Simulation summary

1. TiB2 (titanium diboride) (P6/mmm, no. 191), Fe_i migration: RPBE on r²SCAN geometries (remark: not checked against measurements; may not be converged with the cell's size) dissolution energy of Fe at the rate-limiting saddle point (reference: bulk iron) 7.72 eV
2. MoSi2 (moly disilicide) (I4/mmm, no. 139), Sb_i migration: r2SCAN (remark: not checked against measurements; may not be converged with the cell's size) dissolution energy of Sb at the rate-limiting saddle point (reference: bulk antimony) 10.55 eV
3. Zr (zirconium) (P63/mmc, no. 194), Fe_i migration: r2SCAN (remark: not checked against measurements) dissolution energy of Fe at the rate-limiting saddle point (reference: bulk iron) 1.81 eV
4. Hf (hafnium metal) (P63/mmc, no. 194), Fe_i migration: PBEsol on r²SCAN geometries (remark: not checked against measurements) dissolution energy of Fe at the rate-limiting saddle point (reference: bulk iron) 1.59 eV
5. HfB2 (hafnium diboride) (P6/mmm, no. 191), Mn_i migration: PBEsol on r²SCAN geometries (remark: not checked against measurements; may not be converged with the cell's size) dissolution energy of Mn at the rate-limiting saddle point (reference: bulk manganese) 10.00 eV
6. TaN (P-62m), Si migration by the interstitial mechanism: optB86b-vdW on r²SCAN geometries (remark: not checked against measurements; may not be converged with the cell's size; a lower path may be missing) dissolution energy of Si at the rate-limiting saddle point (reference: bulk silicon) 9.56 eV
7. WSi2 (tungsten silicide) (I4/mmm, no. 139), Ga_i migration: RPBE on r²SCAN geometries (remark: not checked against measurements; may not be converged with the cell's size; a lower, disordered structure isn't counted) dissolution energy of Ga at the rate-limiting saddle point (reference: bulk gallium) 6.73 eV
8. ZrB2 (P6/mmm), Mn migration by the interstitial mechanism: PBEsol on r²SCAN geometries (remark: not checked against measurements; may not be converged with the cell's size) dissolution energy of Mn at the rate-limiting saddle point (reference: bulk manganese) 9.08 eV